Calculated properties

Formula, Space group, Case, Theory, Remark, Result
(0 0 1) Ti24Au9N16 surface, No. 8, -, RPBE, "on (001), next to Au", barrier to splitting gaseous H2O in RPBE 1.83 eV; transition-state energy for splitting H2O in RPBE 1.83 eV
(1 0 3) Zr7La8SrN16 surface, No. 2, -, r2SCAN, -, work function 1.58 eV
La2Pb4O7, No. 12, -, r2SCAN, -, formation energy -2.19 eV/atom
AlZn4LiSi6S6, No. 36, -, PBEsol, -, calculated band gap 0.64 eV
Pb12Ti10NbTcO36, Fmm2, -, r2SCAN, -, volume 13.4 Å³/atom
W2PbSrO8, No. 82, thorium at the strontium position (Th_Sr), the study of a defect in HSE06 (with r2SCAN+rVV10's lattice and size correction), -, "defect's donor level by HSE06, below the conduction-band bottom 0.71 eV; defect's acceptor level by HSE06, above the valence-band top 4.09 eV; defect's deepest level by HSE06, from the nearer band edge 1.01 eV"
Ti2SnO6, I41/amd, -, r2SCAN+rVV10, -, magnetic moment 0.00 μB/atom
(1 0 0) Ti3Y2O7S2 surface, No. 38, -, r2SCAN, -, surface energy 1.09 J/m2
Ti6C2N3, C2/m, -, r2SCAN, -, magnetic moment 0.00 μB/atom
Au3CuPa2, No. 69, -, PBEsol, -, magnetic moment 0.00 μB/atom
TaCoSi, Pnma, "(101) surface, no spin", r2SCAN, -, work function 4.24 eV
(0 0 1) MoZr2CN surface, No. 129, -, r2SCAN, -, surface energy 1.33 J/m2
Al12Mn5Eu2, No. 166, -, r2SCAN, the magnetic order is undecided, largest atomic moment 6.79 μB; magnetisation 0.79 T; size of the spin polarisation at Fermi level 35 %; lead of parallel spins over the best other order -30 meV per magnetic atom
(10-14) WHfC2 surface, No. 166, -, r2SCAN, "on (10−14), nearest to C and Hf", energy of CH4's fragments side by side in r2SCAN 0.37 eV
(1 0 1) Mg4As2O surface, No. 139, -, r2SCAN+rVV10, -, surface energy 0.98 J/m2
Bi3PbSc4, No. 221, interstitial hydrogen (H_i), r2SCAN+rVV10, -, binding energy of one added H atom -0.29 eV; volume that one added H atom takes up 3.8 Å³; change of the cell's net moment with one H atom added 0.00 μB
CrMg4N4Se, No. 82, -, r2SCAN+rVV10, -, magnetic moment 0.00 μB/atom
Al4Ag2Ti3, No. 65, -, r2SCAN, -, formation energy -0.30 eV/atom
V5Lu6SiO24, No. 119, -, r2SCAN+U, -, shear modulus 57 GPa; Young's modulus 153 GPa
melilite-type ZnCa2Si2O7, -, -, r2SCAN, -, magnetic moment 0.00 μB/atom
TiMgCu2Te4, No. 111, -, r2SCAN+rVV10, -, calculated band gap 0.89 eV
CuSc7O12, R3, neutral O vacancy, r2SCAN, -, change of the net moment by a vacancy -2 μB
Sr4Ga2HfWO12, P4/m, (110) surface, r2SCAN, -, surface energy 1.27 J/m2
Be2ZnRb2Te4, No. 72, -, "r2SCAN+rVV10, Reuss's bound at 300 K", -, Reuss bulk modulus at 300 K by r2SCAN 23.1 GPa